harmonic transition-state theory on RPBE//rev-vdW-DF2 run on the reaction Ir(C2H4)2(acac)* → Ir(C2H4)(acac)* + C2H4* on Ir(211) precovered with 5.5 H per nm², 1.82 nm² cell, acac: acetylacetonate (remark: DFT didn't follow the whole path; may be too fast, as any rise to the separated fragments isn't counted) finished: log10 γ (reaction probability per gas-phase collision with the surface, no blocking by the layer, 300 °C) = -14.0
harmonic transition-state theory on rev-vdW-DF2 run on O₂(ads) → 2 O(ads) on Rh(211) with 7.5 preadsorbed O atoms per nm², supercell area of 1.07 nm² (remark: this method missed its lab check on clean surfaces' barriers; the layer rearranges into a higher form than its reference, and a lower one may exist; any barrier to entering the layer is left out; no saddle, as the path falls straight to the products) finished: log10 γ (reaction probability per gas-phase collision with the surface, no blocking by the layer, 300 °C) = 0.0
harmonic transition-state theory on optB88-vdW//rev-vdW-DF2 run on surface reaction CH₃OH_ads → CH₃O_ads + H_ads on Ru(0001) with 5.9 × 10¹⁴ cm⁻² of preadsorbed O, supercell area of 1.02 nm² (remark: the same calculation in rev-vdW-DF2 missed its lab check on clean surfaces' barriers; any barrier to entering the layer is left out) finished: log10 γ (reaction probability per gas-phase collision with the surface, no blocking by the layer, 300 °C) = -2.4
harmonic transition-state theory on optB88-vdW//rev-vdW-DF2 run on H abstraction from CH₃OH* to give CH₂OH* and H* on Mo(321) bearing 1.2 PhEt per nm², 1.67 nm² cell, PhEt: ethylbenzene (remark: the same calculation in rev-vdW-DF2 missed its lab check on clean surfaces' barriers; any barrier to entering the layer is left out) finished: log10 γ (reaction probability per gas-phase collision with the surface, no blocking by the layer, 300 °C) = -1.1